Simulation summary

tetragonal Ti2NbSi2 (P4/mbm, No. 127), neutral vacant Si site (Va_Si), 30-atom host supercell by PBEsol → density of states within about 0.4 eV of the Fermi energy 0.643 states/eV per atom
rhombohedral Y8C3NSe4 (R-3m, No. 166) by LDA → density of states within about 0.4 eV of the Fermi energy 0.169 states/eV per atom
enargite-type Cu3SbS4 by BEEF-vdW → density of states within about 0.4 eV of the Fermi energy 0.262 states/eV per atom
tetragonal MgMoPd6 (P4/mmm, No. 123), Li incorporated on the Pd sublattice (Li_Pd) (next to 4 Mo and 8 Pd), site fraction 1/24 by BEEF-vdW → density of states within about 0.4 eV of the Fermi energy 0.599 states/eV per atom
monoclinic MgSc5CuNi5 (Cm, No. 8) by r2SCAN → density of states within about 0.4 eV of the Fermi energy 0.623 states/eV per atom, mixing enthalpy with respect to Immm MgSc5Cu6 and Immm MgSc5Ni6 0.825 meV/atom
monoclinic SnGeSi14C4 (Pm, No. 6) by AM05 → density of states within about 0.4 eV of the Fermi energy 0.086 states/eV per atom
tetragonal Ta5VSn2 (P-4m2, No. 115), Sb incorporated on the Sn sublattice (Sb_Sn), site fraction 1/8 by PBEsol → density of states within about 0.4 eV of the Fermi energy 1.035 states/eV per atom
τ-MnAl (P4/mmm, No. 123), Nb incorporated on the Al sublattice (Nb_Al), 25% Nb doping by r2SCAN → density of states within about 0.4 eV of the Fermi energy 0.513 states/eV per atom, spin polarization P close to the Fermi level -9.38 %, net magnetic moment of the simulation cell (spin only) 11.99 μ_B, maximum local spin moment 3.446 μ_B
YPd2Zn4 (P42/mnm), neutral Zn vacancy, 28-atom cell by PBEsol → density of states within about 0.4 eV of the Fermi energy 0.405 states/eV per atom
monoclinic V2Ru3Ir3 (Pm, No. 6), neutral antisite vanadium on the Ru sublattice (site 1 of 3), 32-atom host supercell by SCAN+rVV10 → density of states within about 0.4 eV of the Fermi energy 0.851 states/eV per atom
monoclinic TaNb3Ru5Co (Cm, No. 8) by HSE06 → density of states within about 0.4 eV of the Fermi energy 0.323 states/eV per atom
TaIrSi (Pnma), neutral Ir vacancy, 24-atom cell by r2SCAN+D3(BJ)-ATM → density of states within about 0.4 eV of the Fermi energy 0.361 states/eV per atom